Calculated properties

Calculations on the gas-phase electron-impact dissociative ionization e + ZnH(SiH<sub>3</sub>) → Zn(SiH<sub>3</sub>)⁺ + H + 2e with PBE0-D3(BJ)//ωB97X-D3(BJ) (remark: not checked against measurements) yield a thermochemical threshold E<sub>th</sub>(0 K) of 9.97 eV.
Calculations on the gas-phase electron-impact dissociative ionization e + NbOBr<sub>2</sub> → NbBr<sub>2</sub>⁺ + O + 2e with PBE0-D3(BJ)//ωB97X-D3(BJ) (remark: not checked against measurements) yield a thermochemical threshold E<sub>th</sub>(0 K) of 15.01 eV.
Calculations on the gas-phase dissociative ionization e⁻ + BH2(OMe) → BH2 + OCH3⁺ (rearranged) + 2 e⁻ with ωB97M-V//ωB97X-D3(BJ) (remark: not checked against measurements) yield a thermochemical threshold E<sub>th</sub>(0 K) of 13.18 eV.
Calculations on the gas-phase dissociative electron attachment e⁻ + ZnCpMe → ZnCp⁻ + CH3 with PBE0-D3(BJ)//ωB97X-D3(BJ) (remark: not checked against measurements) yield a thermochemical threshold E<sub>th</sub>(0 K) of 1.19 eV.